* dangling bond on an As atom back-bonded to one As, one Ga and one In, near the interface between Al$_2$O$_3$ and In$_{0.5}$Ga$_{0.5}$As(001) terminated by As, 1.4 Å into the In0.5Ga0.5As from interface 2, the lower As-terminated (001) face of In0.5Ga0.5As against Al2O3, total charge 0, reaction: As• + HF → As-F + H: r2SCAN+rVV10 (remark: one path at one site in one model; not checked against measurements) ΔE(∞), reactants and products each at infinite separation 1.81 eV
* Si dangling bond back-bonded to three Si atoms near the HfSiO$_4$/Si(001) interface, 0.6 Å into the Si from interface 1, the upper (001) face of Si against HfSiO4, total charge 0, reaction: Si• + H2 → Si-H + H: DFT-r2SCAN (remark: one path at one site in one model; the same calculation in HSE06 missed its lab check) ΔE(∞), reactants and products each at infinite separation 1.24 eV
* Ge dangling bond bonded to two Si atoms and one Ge atom near the interface between SiO$_2$ and fully relaxed Si$_{0.75}$Ge$_{0.25}$(001), 0.9 Å into the Si0.75Ge0.25 from interface 1, total charge 0, reaction: Ge• + HCl → Ge-Cl + H: DFT-r2SCAN (remark: one path at one site in one model; an end point may not be fully relaxed; not checked against measurements) ΔE(∞), reactants and products each at infinite separation 1.16 eV
* a C dangling bond (backed by three Si) near the interface of SiO2 on the polar faces of 4H-SiC, 0.8 Å into the 4H-SiC from interface 2, the C face, (000-1), of 4H-SiC against SiO2, total charge 0, reaction: C• + H2 → C-H + H: LC-ωPBE (remark: one path at one site in one model; the same calculation in HSE06 missed its lab check) ΔE(∞), reactants and products each at infinite separation 0.09 eV